compound; space group; system; method; remark; electron effective mass m* [m_e]; observed
CSi3O8; C2/m; -; vdW-DF-C09; -; 0.64; -
CsRbCl2; P4/mmm; +2% biaxial strain in the (001) plane; DFT-PBE; -; 0.38; -
hexagonal lanthanum oxysulfide; P-3m1; -; DFT (r2SCAN); -; 0.97; -
cadmium gallate; I-4; -; AM05; -; 0.27; -
CaZn2CdO4; Pm; -; DFT-PBEsol; -; 0.17; -
Cu2AlGaO4; P-3m1; -2% biaxial strain in the (0001) plane; TPSS; -; 0.53; -
InBN2; R3m; -; DFT (LDA); -; 0.21; -
monoclinic silver orthovanadate; -; -; DFT (r2SCAN); -; 1.47; -
manganese(II) oxide; R-3m; +2% strain along [11-20], no Poisson relaxation; SCAN; -; 0.33; -
Nb2O5; P2/m; -1% uniaxial strain along [010]; DFT-PBE; doubtful; 0.79; unstrained Nb2O5 (phase not stated): electron mass = 3 m_e (density-of-states)
Sc4AlInN6; Pm; -; PW91; doubtful; 0.40; -
ordered W0.5Mo0.5O3; Pmn2_1; (010) plane strained biaxially by +2%; r2SCAN+rVV10; -; 1.09; -
Pb3ZrHf2O9; Pm; -; DFT-PBE; -; 0.34; -
SnPtS2Se2; -; 2D form; DFT-PBEsol; -; 0.46; -
GaAl7P8; Pm; +1% uniaxial strain along [010]; DFT (LDA); -; 0.30; -
Ca2OF2; Cmmm; -; TPSS; -; 0.64; -
YSc2AlN4; I4/mmm; -; DFT (r2SCAN); -; 0.30; -
Hf3SnO8; P-4m2; at 4 gigapascals; DFT (r2SCAN); -; 0.47; -
BaPbZr2O6; P4/mmm; (001) plane strained biaxially by -1%; LAK; -; 0.83; -
ordered Zr0.8Hf0.2O2; Immm; at 3 gigapascals; DFT (r2SCAN); -; 0.88; -
InAlO3; Cm; -; DFT-PBEsol; -; 0.26; -
ordered Hf0.25Zr0.75S2; Amm2; -; DFT-PBEsol; -; 0.16; -
GaAlBAs3; P3m1; (0001) plane strained biaxially by -0.8%; DFT-PBE; doubtful: the gap is so narrow that the bands may be inverted; 0.08; -
γ-Y2Si2O7; P21/c; -2.25% biaxial strain in the (001) plane; DFT-PBEsol; -; 0.52; -